MgRuSn$_{4}$ (space group I4/mcm) by r²SCAN => net magnetic moment 0.00 μB/atom
NbV2B6 (space group P6/mmm) by r²SCAN => net magnetic moment 0.00 μB/atom
YReO$_{4}$ (space group Cmcm) by r²SCAN (remark: the magnetic order is undecided) => net magnetic moment 0.00 μB/atom
BiNi$_{2}$InO$_{6}$ (space group R3) by r²SCAN => net magnetic moment 0.00 μB/atom
Bi$_{17}$W$_{3}$O$_{33}$ (space group P1) by r2SCAN+U (remark: the magnetic order is undecided) => net magnetic moment 0.02 μB/atom
YAuGa (space group Pnma) by r²SCAN => net magnetic moment 0.00 μB/atom
Nd$_{2}$MnGa$_{6}$ (space group Fm$\bar{3}$m) by r²SCAN (remark: 4f moments left out) => net magnetic moment 0.30 μB/atom
Pt5Te4 (space group P21/c) by r²SCAN => net magnetic moment 0.00 μB/atom
Ta4MoAs4 (space group I4/m) by r²SCAN => net magnetic moment 0.00 μB/atom
Y$_{3}$SnN$_{2}$ (space group P6$_{3}$/mmc) by r²SCAN => net magnetic moment 0.00 μB/atom
V$_{4}$CrOs (space group Cmmm) by r²SCAN => net magnetic moment 0.00 μB/atom
ScCo$_{3}$C (space group Pm$\bar{3}$m) by r²SCAN => net magnetic moment 0.64 μB/atom